GW (G₀W₀@r2SCAN) predicts that Pb7S3Se4 (Cm, #8) has a computed largest eigenvalue gap in the neighborhood of the Fermi level of 0.718 eV and a computed E_gap (HOMO-LUMO) of 0.718 eV.
mBEEF gives Ti incorporated on the Zr sublattice in ScHfZr2N (P2/m, #10) (1 in 12) (remark: doubtful: it includes the strain energy of another functional's geometry) an energy of substitution of 0.28 eV.
r²SCAN predicts that the (101) surface of NbPd (P4/mmm) (6.9 Å film) (remark: doubtful) has an average DOS within approximately ±0.2 eV of the Fermi level of 1.010 states/eV per atom.
r2SCAN+D3(BJ) gives a neutral As interstitial in La6P3As2Bi (P-1, #2) (36-atom cell, from the pure elements) a formation enthalpy of 1.43 eV.
r²SCAN gives WZ AlAs a hole effective mass mh* harmonically averaged over directions of 0.337 m₀ and a median optical excitation energy of 4.891 eV.
HSE gives Sb incorporated on the As sublattice (site 2 of 2) in Sc5As4Se (C2/m, #12) (1 in 12) an average DOS within approximately ±0.4 eV of the Fermi level of 0.182 states/eV per atom.
rVV10 gives a neutral S-on-Se antisite defect (site 2 of 4) in TaPt2S2Se4 (P3m1, #156) (36-atom cell) an average DOS within approximately ±0.4 eV of the Fermi level of 0.307 states/eV per atom.
PBEsol+SOC predicts that the (110) surface of IrRhCoAl3 (P4mm) (4.2 Å film) has a net spin moment of 0.14 μ_B/atom.
GGA-PBEsol predicts that HfLiAu3Hg (Cm, #8) has a formation energy from the elements of -0.35 eV atom⁻¹.
AM05 gives LuLi3Ag2 (C2/m, #12) an average DOS within approximately ±0.4 eV of the Fermi level of 0.533 states/eV per atom.
PBEsol+SOC gives Zr substituting for Cu in Cu2CdSiS4 (Pmn21) (25% Zr) (remark: doubtful) a net spin magnetization integrated over the cell of 0.333 Bohr magnetons, a highest spin moment of any atom of 0.138 Bohr magnetons and a largest single-atom μ_orb (magnitude) of 0.007 Bohr magnetons.
PET-OMat-S (machine-learned potential) predicts that Pd2AgCu3 (P4/mmm, #123) has a formation energy from the elements of -0.08 eV atom⁻¹.
PET-MAD-S 1.6 (machine-learned potential) gives Rb2PdF3Cl (Amm2, #38) a lowest optical phonon frequency at Γ (imaginary shown as negative) of 67.76 cm-1.
WC predicts that the (100) surface of YAu3Ga2 (C2/m, #12) (22.9 Å film) has an average DOS within approximately ±0.2 eV of the Fermi level of 0.376 states/eV per atom.
r2SCAN+rVV10 predicts that the (010) surface of La4N2O3 (C2/m, #12) (7.3 Å film) has a specific surface energy of 1.20 J m-2.
GGA-PBEsol gives AgAl6 (R-3m, #166) a volume of 16.2 Å³ per atom.
r2SCAN+SOC gives a neutral Al-on-Au antisite in Au2AgAl (P4/mmm) (32-atom cell, from the pure elements) a formation enthalpy of 0.44 eV.
r2SCAN+D3(BJ)-ATM gives N substituting for O (next to 2 Sc) in La3ScO6 (Amm2) (1 in 18) a net spin magnetization integrated over the cell of 1 Bohr magnetons and a highest spin moment of any atom of 0.692 Bohr magnetons.
r²SCAN gives HfTaVC2 (R3m, #160) a unit-cell edge length a of 3.130 Å and a c lattice constant of 22.08 Å.
GGA-PBEsol predicts that LaZnPS (R-3m, #166) has a single-crystal elastic constant C44 of 34.73 GPa, a Hill-averaged Poisson ratio of 0.322, an aggregate compressional wave velocity VP of 4.530 km/s, a transverse elastic wave velocity in the polycrystal of 2.321 km/s and a Debye temperature from elastic wave velocities of 275.1 K.
GGA-PBEsol gives S incorporated on the Te sublattice (5-fold site) in a sheet of InSbTe2 (1 in 16) a unit-cell edge length a of 4.416 Å, a lattice parameter b of 4.399 Å, a geometric thickness (center to center of the outermost atoms) of 9.294 Å, an average bond length at the dopant site (5 nearest neighbors) of 2.874 Å and a relative change in area per atom of -0.727 %.
SCAN+rVV10 predicts that Nb3MoCo8 (P3m1, #156) (remark: doubtful: it includes the strain energy of another functional's geometry) has a formation energy from the elements of -0.06 eV atom⁻¹.
HSE gives Ti incorporated on the Zr sublattice in ZrTa3Nb4 (P4/mmm, #123) (1 in 4) (remark: doubtful: it includes the strain energy of another functional's geometry) an energy of substitution of -0.22 eV.
HSE predicts that Cs3SO4F (P-43m) has a unit-cell edge length a of 5.966 Å, a crystal density of 4.018 g cm⁻³, a mean NN distance of 2.145 Å and a mean interatomic distance between sulfur and its 4 nearest neighbouring atoms of 1.475 Å.
GGA-PBEsol gives a neutral Zr-on-Fe antisite defect in cubic Laves phase ZrFe2 (24-atom cell) an average DOS within approximately ±0.4 eV of the Fermi level of 1.040 states/eV per atom, a spin polarization around the Fermi energy of -14.57 %, a net spin magnetization integrated over the cell of 19.05 Bohr magnetons and a highest spin moment of any atom of 1.581 Bohr magnetons.
PBEsol+DMFT gives N substituting for O (1-fold site) in SrFeCr2O8 (P-3) (1 in 24) a max. long-lived d moment (PM state) of 4.582 Bohr magnetons and a maximum short-time (τ = 0) d-shell moment of 4.630 Bohr magnetons.
r²SCAN gives Au incorporated on the Hf sublattice (6-fold site) in Hf3Ge2 (P4/mbm, #127) (1 in 18) an energy of substitution of 2.65 eV.
DFT-LDA predicts that ZrCuGeAs (P4/nmm, #129) has an average DOS within approximately ±0.4 eV of the Fermi level of 0.230 states/eV per atom.
GGA-PBEsol predicts that the (100) surface of InAl2NP2 (I-4m2, #119) (7.5 Å film) has an IP of 4.83 eV.
r2SCAN+D4 gives P incorporated on the N sublattice in Sr4CaB3N6 (Im-3m, #229) (1 in 12) an average DOS within approximately ±0.4 eV of the Fermi level of 0.288 states/eV per atom.
HSE gives BNbO4 (F-43m, #216) a computed lowest direct band-gap energy E_dir of 6.462 eV.
r²SCAN predicts that Y3Cu2Ag (P4/mmm, #123) has an average DOS within approximately ±0.4 eV of the Fermi level of 0.638 states/eV per atom, a G_VRH of 32.34 GPa, a Young's modulus (Voigt–Reuss–Hill average) of 84.63 GPa, a single-crystal elastic constant C11 of 112.2 GPa, a single-crystal elastic constant C12 of 52.21 GPa and a single-crystal elastic constant C13 of 55.05 GPa.